Calculated properties

crystal; symmetry; system; method; remark; result
potassium calcium fluoride; Pnma, No. 62; interstitial H, under the most favorable growth conditions for the defect; r2SCAN with HSE06 band edges; -; "formation energy at the VBM for charge state +1 -3.53 eV; formation energy at the VBM for charge state 0 3.35 eV; formation energy at the VBM for charge state -1 8.80 eV"
ordered AlSb0.5As0.5; P-4m2, No. 115; Sb antisite on the As site, under the most favorable growth conditions for the defect; r2SCAN+rVV10 with HSE06 band edges; -; formation energy at the VBM for charge state 0 -0.02 eV
Bi6HfO8(PO4)2; C2; interstitial Bi, in the growth that favours it most; r2SCAN with HSE06 band edges; -; "formation energy at the VBM for charge state +3 -3.69 eV; formation energy at the VBM for charge state +2 -1.12 eV; formation energy at the VBM for charge state +1 1.71 eV; formation energy at the VBM for charge state 0 5.00 eV; formation energy at the VBM for charge state -1 7.83 eV"
ordered In1.5Ga0.5O3; R-3, No. 148; Mg atom occupying an In lattice site, under the most favorable growth conditions for the defect; r2SCAN with HSE06 band edges; further charges may be stable; "formation energy at the VBM for charge state +2 0.84 eV; formation energy at the VBM for charge state +1 1.53 eV; formation energy at the VBM for charge state 0 2.09 eV; formation energy at the VBM for charge state -1 3.14 eV"
CuHg2GaS4; I-4, No. 82; Cu vacancy, under the most favorable growth conditions for the defect; r2SCAN with HSE06 band edges; -; "formation energy at the VBM for charge state +1 0.97 eV; formation energy at the VBM for charge state 0 0.77 eV; formation energy at the VBM for charge state -1 0.79 eV"
AuAlSe2; Ibam, No. 72; As atom occupying a Se lattice site, under the most favorable growth conditions for the defect; r2SCAN+rVV10 with HSE06 band edges; -; "formation energy at the VBM for charge state 0 1.83 eV; formation energy at the VBM for charge state -1 1.89 eV"
8H-silicon carbide; -; C antisite on the Si site, Wyckoff 2b, x = 1/3, y = 2/3, z = 0.38, at the chemical potential limit most favourable to the defect; r2SCAN with HSE06 band edges; -; "formation energy at the VBM for charge state +2 3.75 eV; formation energy at the VBM for charge state +1 3.40 eV; formation energy at the VBM for charge state 0 3.23 eV"
lithium hexathiohypodiphosphate; P-3m1, No. 164; O atom occupying a S lattice site, 6i site, fractional coordinates 0.11, 0.89, 0.74, growth regime where this defect forms most readily; r2SCAN with HSE06 band edges; further charges may be stable; "formation energy at the VBM for charge state +1 0.55 eV; formation energy at the VBM for charge state 0 0.72 eV"